Simulation summary

Within PBEsol, TiNb3CN3 (P3m1) ([11-20] axis strained uniaxially by -3.6%) is found to have a computed band gap of 0.00 eV.
Within MS0, Ag3PSe4 (Pmn21) (biaxial ε∥ = +1.6%, (100) plane) is found to have a computed band gap of 0.85 eV.
NaScAs2O7 (C2) (+2% (001) biaxial strain, out-of-plane dimension fixed) was studied in HSE06, where its computed band gap equals 5.61 eV.
Within MS-B86bl, Au2Pd3NiIn2 (Amm2) is found to have a computed band gap of 0.00 eV.
Within TPSS, TaNbS8 (P422) is found to have a computed band gap of 0.00 eV.
Within PBEsol+DMFT, FeNi2Ag (P4/mmm) (keeping the FePd2Ag lattice) is found to have a computed band gap of 0.00 eV.
In the lab, InSb (sphalerite, F-43m) at ambient pressure shows a band gap of 0.18 eV (at Γ). InSb (P63/mmc) (pressure: 1 GPa) was studied in MVS, where its computed band gap equals 0.00 eV.
Within HSE06, HgAs2 (Pna21) (keeping the ZnAs2 lattice) is found to have a computed band gap of 1.34 eV.
Within HSE06, HfZrCoSi2 (I-4m2) is found to have a computed band gap of 0.00 eV.
Within HSE06+D3, Mo3S4Se2 (Cm) (pressure: 2 GPa) is found to have a computed band gap of 1.28 eV.
Within PBEsol+DMFT, Cr2FeCo9N3 (P-3m1) is found to have a computed band gap of 0.00 eV.
Al5PtCo2 (I4/mmm) was studied in HSE06, where its computed band gap equals 0.00 eV.